* Ta(C2H4)I4/Al3Ta(110) (Al-terminated): optB88-vdW//rev-vdW-DF2 (remark: the same calculation in rev-vdW-DF2 missed its lab check) formation energy referenced to solid Ta and gas-phase CH4, HI and H2 -3.39 eV
* RuO* on RuAl(100) (Al-terminated) with 20.5 O per nm² pre-adsorbed, surface cell area 1.07 nm²: RPBE//rev-vdW-DF2 (remark: the same calculation in rev-vdW-DF2 missed its lab check on clean surfaces; the surface itself rearranges; the layer rearranges into a higher form than its reference, and a lower one may exist; the layer has a lower arrangement that the search missed; may include a further rebuilding of the surface) E_f [reference phases: Ru(s), H2O(g), H2(g)] 1.96 eV, adsorption energy relative to that on the clean surface (positive = destabilized) 1.11 eV
* CCCCHO adsorbed on Ru(10-11): optB88-vdW//rev-vdW-DF2 (remark: the same calculation in rev-vdW-DF2 missed its lab check) E_f [CH4(g)/H2O(g)/H2(g) reference] 4.44 eV
* water molecule taken up intact or as two OH groups by an amorphous oxide of indium, gallium and zinc in the atomic ratio 2:1:1, mean over sites beside voids, Fermi level at the conduction band minimum, against water vapour: HISS (remark: a learned potential made the glass; not checked against measurements, and a related check on crystals missed; without dispersion) formation energy (charge 0, as two hydroxyls) -1.08 eV, formation energy (charge 0, as a whole molecule) -0.48 eV